DFT results

neutral Zr atom interacting with a neutral Lu atom in vacuum, energies in the center-of-mass system, collision at zero impact parameter, lowest state found / scalar-relativistic r²SCAN (remark: not checked against measurements; r2SCAN's free Zr atom has a configuration that isn't the lowest in CCSD(T)) / distance of closest approach r_0 at E = 1 eV 1.973 Å / distance of closest approach r_0 at E = 3 eV 1.852 Å / distance of closest approach r_0 at E = 10 eV 1.654 Å / distance of closest approach r_0 at E = 30 eV 1.429 Å / distance of closest approach r_0 at E = 100 eV 1.162 Å
neutral Y atom interacting with a neutral Hg atom in vacuum, energies in the center-of-mass system, collision at zero impact parameter, lowest state found / scalar-relativistic CCSD(T) (remark: not checked against measurements; less sure, as one determinant describes the pair poorly) / distance of closest approach r_0 at E = 1 eV 2.456 Å / distance of closest approach r_0 at E = 3 eV 2.194 Å
neutral K atom interacting with a neutral La atom in vacuum, energies in the center-of-mass system, collision at zero impact parameter, lowest state found / scalar-relativistic MP2 (remark: not checked against measurements) / distance of closest approach r_0 at E = 1 eV 2.605 Å / distance of closest approach r_0 at E = 3 eV 2.225 Å / distance of closest approach r_0 at E = 10 eV 1.867 Å / distance of closest approach r_0 at E = 30 eV 1.519 Å / distance of closest approach r_0 at E = 100 eV 1.162 Å / distance of closest approach r_0 at E = 300 eV 0.870 Å
neutral Ag atom interacting with a neutral Ba atom in vacuum, energies in the center-of-mass system, collision at zero impact parameter, lowest state found / scalar-relativistic Hartree-Fock (remark: not checked against measurements) / distance of closest approach r_0 at E = 1000 eV 0.732 Å / distance of closest approach r_0 at E = 3000 eV 0.528 Å
an isolated pair of neutral Ti and Pt atoms, lowest electronic state found, head-on collision, by centre-of-mass energy / scalar-relativistic Hartree-Fock (remark: not checked against measurements) / distance of closest approach r_0 at E = 300 eV 0.857 Å / distance of closest approach r_0 at E = 1000 eV 0.637 Å / distance of closest approach r_0 at E = 3000 eV 0.4548 Å
neutral Ga atom interacting with a neutral Ta atom in vacuum, energies in the center-of-mass system, collision at zero impact parameter, lowest state found / scalar-relativistic CCSD(T) (remark: not checked against measurements; lacks spin-orbit coupling, which matters here; less sure, as one determinant describes the pair poorly) / distance of closest approach r_0 at E = 1 eV 1.958 Å / distance of closest approach r_0 at E = 3 eV 1.844 Å / distance of closest approach r_0 at E = 10 eV 1.630 Å
neutral H atom interacting with a neutral Mn atom in vacuum, energies in the center-of-mass system, collision at zero impact parameter, lowest state found / scalar-relativistic ωB97M-V (remark: not checked against measurements) / distance of closest approach r_0 at E = 1 eV 1.119 Å / distance of closest approach r_0 at E = 3 eV 1.017 Å / distance of closest approach r_0 at E = 10 eV 0.833 Å / distance of closest approach r_0 at E = 30 eV 0.630 Å / distance of closest approach r_0 at E = 100 eV 0.4314 Å / distance of closest approach r_0 at E = 300 eV 0.2827 Å
neutral Mg atom interacting with a neutral Ga atom in vacuum, energies in the center-of-mass system, collision at zero impact parameter, lowest state found / scalar-relativistic ωB97M-V (remark: not checked against measurements) / distance of closest approach r_0 at E = 1000 eV 0.451 Å / distance of closest approach r_0 at E = 3000 eV 0.2982 Å